First-principles data

Calculations on an O atom (bonded to 1 In and 3 Zn at 1.94 to 2.13 Å) in melt-quenched amorphous InGaZnO4 (quench rate 270 K/ps) (pristine structure from quench run 1) with r²SCAN (remark: such values missed their lab check; a learned potential made the glass) yield a quadrupole coupling C_Q of ¹⁷O of -2.23 MHz and a field-gradient asymmetry η of 0.76.
Calculations on an O atom (bonded to 4 In at 2.15 to 2.22 Å) (the 2nd highest in coupling of 3 such) in amorphous In-Ga-Zn oxide (In:Ga:Zn = 5:1:3) (defect-free, quenched sample 1) with LAK on r2SCAN geometries (remark: such values missed their lab check; a learned potential made the glass) yield a quadrupole coupling C_Q of ¹⁷O of -2.04 MHz.
With HSE06 on r2SCAN geometries, we obtain for an O atom (bonded to 2 In and 1 Ga; 3.56 Å from the defect) at an O vacancy holding one H (charge -1; as H on metal; the missing O was bonded to 1 In and 2 Ga; nearest metals Ga at 1.9 Å, Ga at 2.0 Å, In at 2.2 Å, In at 3.1 Å and Ga at 3.2 Å) in amorphous In-Ga oxide (In:Ga = 1:1) (remark: such values missed their lab check; a learned potential made the glass; it may ionize in a larger cell; metals trap two of the electrons, and in HSE06 such forms are almost never as stable as charge +1) a quadrupole coupling C_Q of ¹⁷O of -2.76 MHz.
Calculations on an O atom (bonded to 2 In and 1 Ga; to 3 In and 1 Ga without the defect; 3.80 Å from the defect) at interstitial H (charge -1; as a hydroxyl; nearest metals Zn at 2.3 Å, Ga at 2.4 Å, In at 2.6 Å, In at 2.6 Å and In at 2.9 Å) in amorphous 10:1:1 indium-gallium-zinc oxide with r²SCAN (remark: such values missed their lab check; a learned potential made the glass; it may ionize in a larger cell; metals trap two of the electrons, and in HSE06 such forms are almost never as stable as charge +1; includes a lasting rearrangement of the glass) yield a quadrupole coupling C_Q of ¹⁷O of 5.79 MHz and a field-gradient asymmetry η of 0.38.
Calculations on an O atom (bonded to 1 In, 1 Ga and 1 Zn at 1.84 to 2.25 Å) in amorphous 3:1:2 indium-gallium-zinc oxide (pristine structure from quench run 5) with HSE06 on r2SCAN geometries (remark: such values missed their lab check; a learned potential made the glass; the sign means little, as η is near 1) yield a quadrupole coupling C_Q of ¹⁷O of -3.58 MHz.
Calculations on an O atom (bonded to 1 In and 2 Ga at 1.82 to 2.26 Å) in amorphous In-Ga-Zn oxide (In:Ga:Zn = 1:2:1) (defect-free, quenched sample 1) with r2SCAN with semicore states (remark: such values missed their lab check; a learned potential made the glass) yield a quadrupole coupling C_Q of ¹⁷O of 5.62 MHz.
With r²SCAN, we obtain for an O atom (bonded to 3 In; 3.15 Å from the defect) at an O vacancy holding two H (charge 0; as two H on metals; the missing O was bonded to 4 In; nearest metals In at 2.1 Å, In at 2.1 Å, In at 2.3 Å, In at 2.5 Å and In at 3.5 Å) in a-InZnO (In:Zn = 1:1) (remark: such values missed their lab check; a learned potential made the glass; includes a lasting rearrangement of the glass) a quadrupole coupling C_Q of ¹⁷O of 3.16 MHz and a field-gradient asymmetry η of 0.83.
With r²SCAN, we obtain for an O atom (bonded to 1 In, 1 Ga and 1 Zn; 3.08 Å from the defect) at an O vacancy (charge 0; the missing O was bonded to 2 In, 1 Ga and 1 Zn; nearest metals In at 1.4 Å, Ga at 1.6 Å, In at 2.5 Å, Zn at 2.6 Å and Ga at 3.7 Å) in amorphous In-Ga-Zn oxide (In:Ga:Zn = 1:3:2) (remark: such values missed their lab check; a learned potential made the glass) a quadrupole coupling C_Q of ¹⁷O of 4.39 MHz and a field-gradient asymmetry η of 0.73.
With HSE06 on r2SCAN geometries, we obtain for an O atom (bonded to 2 In and 2 Ga at 1.88 to 2.41 Å) in amorphous 2:1:1 indium-gallium-zinc oxide (pristine structure from quench run 3) (remark: such values missed their lab check; a learned potential made the glass) a quadrupole coupling C_Q of ¹⁷O of -3.88 MHz.
With r²SCAN, we obtain for an O atom (bonded to 3 In and 1 Zn; 2.76 Å from the defect) at an O vacancy (charge 0; the missing O was bonded to 2 In and 2 Zn; nearest metals In at 1.7 Å, Zn at 2.3 Å, In at 2.5 Å, Zn at 2.6 Å and Zn at 3.1 Å) in a-InZnO (In:Zn = 1:3) (remark: such values missed their lab check; a learned potential made the glass; it may ionize in a larger cell; includes a lasting rearrangement of the glass) a quadrupole coupling C_Q of ¹⁷O of 2.09 MHz and a field-gradient asymmetry η of 0.76.
Calculations on an O atom (bonded to 2 In, 1 Ga and 1 Zn; 3.08 Å from the defect) at interstitial H (charge -1; as a hydroxyl; nearest metals Zn at 2.4 Å, Ga at 2.5 Å, In at 2.7 Å, In at 2.7 Å and In at 2.7 Å) in amorphous 2:1:3 indium-gallium-zinc oxide with LAK on r2SCAN geometries (remark: such values missed their lab check; a learned potential made the glass; metals trap two of the electrons, and in HSE06 such forms are almost never as stable as charge +1; includes a lasting rearrangement of the glass) yield a quadrupole coupling C_Q of ¹⁷O of -2.13 MHz.
Calculations on an O atom (bonded to 1 In, 2 Ga and 1 Zn; to 1 In and 2 Ga without the defect; 2.07 Å from the defect) at interstitial H (charge -1; as a hydroxyl; nearest metals Zn at 2.3 Å, In at 2.5 Å, Zn at 2.5 Å, In at 2.6 Å and Ga at 2.7 Å) in amorphous 2:1:2 indium-gallium-zinc oxide with LAK on r2SCAN geometries (remark: such values missed their lab check; a learned potential made the glass; it may ionize in a larger cell; metals trap two of the electrons, and in HSE06 such forms are almost never as stable as charge +1; includes a lasting rearrangement of the glass) yield a quadrupole coupling C_Q of ¹⁷O of 3.90 MHz.
With LAK on r2SCAN geometries, we obtain for an O atom (bonded to 2 In and 1 Ga; 3.77 Å from the defect) at interstitial H (charge -1; as H on metal; nearest metals In at 1.8 Å, Ga at 1.8 Å, In at 3.1 Å, Ga at 3.1 Å and In at 3.4 Å) in amorphous In-Ga-Zn oxide (In:Ga:Zn = 3:1:1) (remark: such values missed their lab check; a learned potential made the glass; usually not the lowest form at this charge; the sign means little, as η is near 1) a quadrupole coupling C_Q of ¹⁷O of -3.92 MHz.
Calculations on an O atom (bonded to 2 In and 2 Ga at 1.91 to 2.36 Å) in amorphous In-Ga-Zn oxide (In:Ga:Zn = 2:3:1) (defect-free, quenched sample 2) with HSE06 on r2SCAN geometries (remark: such values missed their lab check; a learned potential made the glass) yield a quadrupole coupling C_Q of ¹⁷O of 3.36 MHz.
With HSE06 on r2SCAN geometries, we obtain for an O atom (bonded to 2 In, 1 Ga and 1 Zn; 3.07 Å from the defect) at an O vacancy holding two H (charge +2; as one H on metal and a hydroxyl; the missing O was bonded to 3 In; nearest metals In at 2.1 Å, In at 2.5 Å, Zn at 2.8 Å, In at 2.9 Å and Zn at 3.4 Å) in amorphous 4:2:3 indium-gallium-zinc oxide (remark: such values missed their lab check; a learned potential made the glass) a quadrupole coupling C_Q of ¹⁷O of 2.78 MHz.
Calculations on an O atom (bonded to 2 Ga and 1 Zn at 1.82 to 1.95 Å) in amorphous 5:1:6 indium-gallium-zinc oxide (pristine structure from quench run 4) with HSE06 on r2SCAN geometries (remark: such values missed their lab check; a learned potential made the glass) yield a quadrupole coupling C_Q of ¹⁷O of 5.34 MHz.
Calculations on an O atom (bonded to 1 Ga and 2 Zn; 1.97 Å from the defect) at interstitial H (charge +1; as a hydroxyl; nearest metals Zn at 2.3 Å, Zn at 2.4 Å, Ga at 2.5 Å, Zn at 2.5 Å and Zn at 2.6 Å) in a-GaZnO (Ga:Zn = 1:2) with LAK on r2SCAN geometries (remark: such values missed their lab check; a learned potential made the glass) yield a quadrupole coupling C_Q of ¹⁷O of 4.52 MHz.
With HSE06 on r2SCAN geometries, we obtain for an O atom (bonded to 2 Ga and 2 Zn; 2.52 Å from the defect) at interstitial H (charge -1; as H on metal; nearest metals Ga at 1.7 Å, Zn at 1.8 Å, Zn at 2.7 Å, Ga at 3.0 Å and Ga at 3.1 Å) in amorphous In-Ga-Zn oxide (In:Ga:Zn = 2:2:1) (remark: such values missed their lab check; a learned potential made the glass; usually not the lowest form at this charge) a quadrupole coupling C_Q of ¹⁷O of -2.98 MHz.
With r2SCAN with semicore states, we obtain for an O atom (bonded to 2 Ga and 1 Zn at 1.81 to 1.99 Å) in amorphous 1:4:1 indium-gallium-zinc oxide (pristine structure from quench run 1) (remark: such values missed their lab check; a learned potential made the glass) a quadrupole coupling C_Q of ¹⁷O of 5.05 MHz.
With HSE06 on r2SCAN geometries, we obtain for an O atom (bonded to 4 Ga at 1.86 to 2.08 Å) in Ga2O3 in the amorphous state (pristine structure from quench run 4) (remark: such values missed their lab check; a learned potential made the glass) a quadrupole coupling C_Q of ¹⁷O of 4.44 MHz.
With HSE06 on r2SCAN geometries, we obtain for an O atom (bonded to 4 Zn; 3.79 Å from the defect) at interstitial H (charge +1; as a hydroxyl; nearest metals Zn at 2.5 Å, Zn at 2.5 Å, Zn at 2.5 Å, Zn at 2.6 Å and Zn at 2.7 Å) in a-InZnO (In:Zn = 1:5) (remark: such values missed their lab check; a learned potential made the glass) a quadrupole coupling C_Q of ¹⁷O of 2.28 MHz.
With HSE06 on r2SCAN geometries, we obtain for an O atom (bonded to 3 Ga; 3.99 Å from the defect) at an O vacancy holding one H (charge +1; as H on metal; the missing O was bonded to 3 Ga; nearest metals Ga at 1.8 Å, Ga at 1.8 Å, Ga at 2.2 Å, Ga at 3.5 Å and Ga at 3.9 Å) in amorphous In-Ga oxide (In:Ga = 1:5) (remark: such values missed their lab check; a learned potential made the glass) a quadrupole coupling C_Q of ¹⁷O of 5.24 MHz.
With HSE06 on r2SCAN geometries, we obtain for an O atom (bonded to 3 Ga; 3.38 Å from the defect) at an O vacancy holding one H (charge -1; as H on metal; the missing O was bonded to 3 Ga; nearest metals Ga at 1.6 Å, Ga at 1.8 Å, Ga at 2.1 Å, Ga at 3.4 Å and Ga at 3.4 Å) in a-GaZnO (Ga:Zn = 5:1) (remark: such values missed their lab check; a learned potential made the glass; metals trap two of the electrons, and in HSE06 such forms are almost never as stable as charge +1) a quadrupole coupling C_Q of ¹⁷O of 5.96 MHz.
Calculations on an O atom (bonded to 4 In; 2.90 Å from the defect) at an O vacancy (charge 0; the missing O was bonded to 3 In; nearest metals In at 1.6 Å, In at 2.0 Å, In at 2.3 Å, In at 3.6 Å and In at 3.6 Å) in a-InZnO (In:Zn = 2:1) with LAK on r2SCAN geometries (remark: such values missed their lab check; a learned potential made the glass; it may ionize in a larger cell) yield a quadrupole coupling C_Q of ¹⁷O of 1.98 MHz.
With LAK on r2SCAN geometries, we obtain for an O atom (bonded to 2 In and 2 Zn at 1.99 to 2.25 Å) in amorphous 4:1:1 indium-gallium-zinc oxide (pristine structure from quench run 1) (remark: such values missed their lab check; a learned potential made the glass; the sign means little, as η is near 1) a quadrupole coupling C_Q of ¹⁷O of -1.46 MHz.
Calculations on an O atom (bonded to 2 In and 2 Zn at 1.96 to 2.15 Å) in amorphous In-Ga-Zn oxide (In:Ga:Zn = 1:1:2) (defect-free, quenched sample 6) with LAK on r2SCAN geometries (remark: such values missed their lab check; a learned potential made the glass) yield a quadrupole coupling C_Q of ¹⁷O of -1.35 MHz.
Calculations on an O atom (bonded to 2 In and 2 Ga at 1.86 to 2.51 Å) in amorphous 3:2:1 indium-gallium-zinc oxide (pristine structure from quench run 1) with HSE06 on r2SCAN geometries (remark: such values missed their lab check; a learned potential made the glass) yield a quadrupole coupling C_Q of ¹⁷O of 3.69 MHz.
With r2SCAN with semicore states, we obtain for an O atom (bonded to 2 In and 1 Ga at 1.81 to 2.27 Å) in a-InGaO (In:Ga = 2:1) (pristine structure from quench run 2) (remark: such values missed their lab check; a learned potential made the glass) a quadrupole coupling C_Q of ¹⁷O of 2.44 MHz.